W deposition on an W(110) substrate by thermal ALD with sequential exposures to W(C6H6)2 and then O3 (doses: 10 Pa for 2 s then 100 Pa for 10 s, with 5 s purges) was studied in a mean-field microkinetic model on rev-vdW-DF2 (worse than guessing on published processes) (remark: this model missed its lab check; the growth of metal is probably false, as such processes give oxides; the model has no sink for the precursor's carbon, so any that stays limits growth; saturation is unsure, as dense layers rebuild the surface; no growth of W, with solid W17O47 favoured; that may be false, as this functional puts deposition too far uphill; the lack of growth may be false, as a ligand can't leave in the model), where its net W loading per cycle at T = 100 °C equals 0.00 atoms/nm², its net W loading per cycle at T = 200 °C equals 0.00 atoms/nm² and its net W loading per cycle at T = 300 °C equals 0.00 atoms/nm².